With RPBE//rev-vdW-DF2, we obtain for the reaction 3 TiSi(s) + SiH3CH3(g) → 2 TiSi2(s) + TiC(s) + 3 H2(g) (remark: not checked against measurements) an electronic reaction energy of 0.69 eV, a reaction free energy with each gas at 1 bar (200 °C) of -0.61 eV, a reaction free energy with each gas at 1 bar (300 °C) of -0.81 eV and a reaction free energy with each gas at 1 bar (400 °C) of -1.02 eV.

With r²SCAN with semicore states, we obtain for an O atom (bonded to 1 Ga and 2 Zn at 1.88 to 2.05 Å) in amorphous Ga-Zn-O with Ga:Zn = 2:1 (pristine structure from quench run 4) (remark: such values missed their lab check; a learned potential made the glass) a quadrupole coupling C_Q of ¹⁷O of -2.93 MHz.

Calculations on a C atom (in a molecule with no bond to the surface; bonded to 3 H and N; one of 8 alike) of intact adsorbed Zr(NMe2)4 on β-Si3N4(0001) with 6.0 NH2 and 6.0 NH per nm² (coverage 0.67 per nm²) with HSE06 ΔSCF on r²SCAN+rVV10 geometries (remark: its lab check passed, but had no case like this) yield a core-level C 1s binding energy (from the vacuum level of the adsorbate-free surface, calibrated to one measured line) of 289.92 eV.

Calculations on the reaction 1/2 S2(g) → S(surface) on clean p(2×2)-reconstructed Si(100) surface with asymmetric (buckled) dimers after uptake of 3.4 S atoms/nm² (lateral cell area of 1.18 nm²) with rev-vdW-DF2//r²SCAN+rVV10 (remark: r2SCAN+rVV10 missed its lab check on metals; a rebuilt layer, which a real surface needn't reach) yield a mean reaction energy (from zero up to this coverage) of -2.34 eV and a mean reaction energy (from 1.7 per nm² up to this coverage) of -2.35 eV.